First-principles data

According to DFT (PBEsol), a neutral Pt vacancy in ScRhPt2 in P4/mmm (32-atom cell) has a DOS near EF (about ±0.4 eV) of 0.809 states/eV per atom.
According to HISS, a neutral vacant O site in BaSr₂AlO in Pmmm, #47 (calculated in a cell of 30 atoms) has a DOS near EF (about ±0.4 eV) of 0.646 states/eV per atom.
According to hybrid DFT (HSE06), the (001) surface of Y2SnTe4 in C2/m (20.3 Å film) (remark: doubtful: it includes the strain energy of another functional's geometry) has a surface energy γ of 0.87 J m-2.
According to PBEsol+DMFT, ScNbCo₂ (110) in P4/mmm, #123 (film 4.3 angstroms in thickness) has a largest paramagnetic-state d-shell local moment at long times of 0.129 Bohr magnetons, a largest instantaneous d-shell magnetic moment of 1.768 Bohr magnetons and a quasiparticle mass renormalisation of 1.223.
According to DFT (r2SCAN), Ag at the Pt position in moncheite (PtTe₂) (site fraction 1/9) has a DOS near EF (about ±0.4 eV) of 0.384 states/eV per atom.
At the MACE-MPA-0+D3(BJ) (machine-learned potential) level, Sb at the S position (next to 1 Hf and 2 Zr) in ordered Hf₀.₂₅Zr₀.₇₅SSe in P3, #143 (site fraction 1/12) shows a substitution energy of 2.50 eV.
At the DFT (PBEsol) level, S at the O position in Ba₂OsBiO₆ in R3̄, #148 (site fraction 1/18) (remark: not the ground state) shows a calculated energy separation between the highest filled and lowest empty states of 0.084 eV.
According to MACE-MPA-0 (machine-learned potential), Ni3PdGe4 in Cc has an enthalpy of formation of -0.32 eV/atom.
According to DFT (PBEsol), a (100) surface slab of FeNi₄ (slab thickness ca. 7 Å, Miller indices {211} in the underlying cubic lattice, Pt substitution at the outermost Ni positions) has a net spin moment of 0.99 μB per atom.
At the hybrid DFT (HSE06) level, Ga at the Cd position in ordered Mg₀.₅Cd₀.₅SiP₂ in I4̄, #82 (site fraction 1/4) (remark: doubtful: it includes the strain energy of another functional's geometry) shows a substitution energy of 0.83 eV.
At the SevenNet-0 (machine-learned potential) level, a neutral vacant O site (site 1 of 4) in CaPbTi₂O₆ in Amm2, #38 (30-atom supercell, elemental reference states) shows a formation energy E_f of 5.20 eV.
According to DFT (PBEsol), Y₇Ga₃N₂ in P2/m, #10 has a DOS near EF (about ±0.4 eV) of 0.473 states/eV per atom.
At the rev-vdW-DF2 level, AuPS2 in Pm shows a calculated band gap Eg of 0.52 eV.
At the DFT (PBEsol) level, Ni substituting for Fe (site 4 of 4) in Fe13Co2Pt in P4/mmm (7.69% Ni) shows a DOS near EF (about ±0.4 eV) of 0.860 states/eV per atom, a degree of spin polarisation around EF of -27.44 %, a cell spin magnetic moment of 35.54 Bohr magnetons and a largest atomic spin magnetic moment of 2.684 Bohr magnetons.
According to hybrid DFT (HSE06), SrTcO₃ (100) in C2/m, #12 (film 12.2 angstroms in thickness) has a calculated band gap Eg of 1.62 eV.
According to hybrid DFT (HSE06), Ag₂SeO₄ in Fddd, #70 has a calculated lowest direct band-gap energy E_dir of 2.555 eV.
According to DFT (r2SCAN), a neutral Zn-on-Hg antisite defect (site 1 of 2) in ordered Hg₀.₅Zn₀.₅Se in P1, #1 (32-atom supercell, elemental reference states) has a formation energy E_f of -1.13 eV.
According to optB88-vdW, Ge at the Ga position in Sc₄RuCu₂Ga in R3̄m, #166 (site fraction 1/4) (remark: doubtful: it includes the strain energy of another functional's geometry) has a substitution energy of -0.41 eV.
According to r²SCAN+rVV10, V substituting for Mo in ZrMo2O8 in C2/c (1 in 8) (remark: doubtful: the cell isn't fully relaxed) has a cell spin magnetic moment of 1 Bohr magnetons and a largest atomic spin magnetic moment of 0.695 Bohr magnetons.
According to rVV10, a sheet of NbV3Te8 in R-3m (1 layer) (remark: doubtful: the cells may differ in a second way, such as a distortion that only some of them made, so their differences needn't come from the stated change) has a vacuum work function of 4.76 eV.
At the r²SCAN+rVV10 level, Zn at the Al position in NiAl in I4₁/amd, #141 (site fraction 1/18) shows a DOS near EF (about ±0.4 eV) of 0.281 states/eV per atom.
At the r²SCAN+rVV10 level, Br substituting for Se (site 4 of 4) in Ta2NbMoSe8 in Imm2 (1 in 16) (remark: doubtful: the cells may differ in a second way, such as a distortion that only some of them made, so their differences needn't come from the stated change) shows a DOS near EF (about ±0.4 eV) of 0.472 states/eV per atom.
At the hybrid DFT (HSE06) level, a neutral vacant Co site in SrCoSi in P4/nmm, #129 (calculated in a cell of 24 atoms) shows a DOS near EF (about ±0.4 eV) of 0.445 states/eV per atom.
According to OFR2, a neutral In vacancy (13-fold site) in Zr4MoIn3 in P4/mmm (32-atom cell, from the pure elements) (remark: doubtful: it includes the strain energy of another functional's geometry) has a formation energy E_f of 1.77 eV.